Q: What does HSE06 hybrid DFT give for BiPbO2F [P-1, No. 2]?
A: The calculated energy band gap is 3.2 eV.